r²SCAN run on C15 Mo2Zr (space group Fd-3m, No. 227), W replacing Mo (WMo), dopant: W, 6.25% finished: electronic DOS in a window of about ±0.4 eV centered on the Fermi energy = 0.565 states/eV per atom
LDA run on AlW2Nb (space group Immm, No. 71) finished: electronic DOS in a window of about ±0.4 eV centered on the Fermi energy = 0.878 states/eV per atom
HSE run on Zr2Sc2N3, (001) slab, slab thickness of about 11 Å, indexed in the ordered cell, Zr atoms nearest the surface replaced with Sn finished: theoretical bandgap energy = 0.00 eV
HSE run on TiCdInCl6 (space group P312, No. 149), (11-20) facet, 6.6 Å thick layer finished: E_surf = 0.09 J/m^2